Calculated properties

According to r2SCAN+rVV10, the 119Sn Mössbauer spectrum of rhombohedral Sn2TlNaI6 in R3, No. 146 has an average isomer shift relative to CaSnO3 or SnO2 of 3.95 mm/s. In experiments on Pd3Co (phase not stated), the ordered moment is 2 μB (for Co, neutron diffraction). At the r²SCAN level, tetragonal Pd3Co in I4/mmm, No. 139 shows a m(Co) of 2.36 Bohr magnetons. According to r²SCAN, orthorhombic Co3Y2Ge5 in Ibam, No. 72 has a volume of 16.1 Å³ per atom. At the r2SCAN+U level, BiCo2O6 in P-31m shows a 11 component of the elastic stiffness tensor in Voigt notation of 333 GPa, a 12 component of the elastic stiffness tensor in Voigt notation of 149 GPa, a 13 component of the elastic stiffness tensor in Voigt notation of 135 GPa, a 33 component of the elastic stiffness tensor in Voigt notation of 247 GPa, a 44 component of the elastic stiffness tensor in Voigt notation of 89.2 GPa and a 15 component of the elastic stiffness tensor in Voigt notation of 7.7 GPa.